Calculated properties

With PET-OMat-S (machine-learned potential), we obtain for Ag₂Au₃In₅Ni₂ in Imm2 (remark: doubtful: the cell and its end members may not have kept one structure) a NiAu₄Ag–NiIn₄Ag mixing energy (P4/mmm endmembers as reference) of -69.29 meV per atom.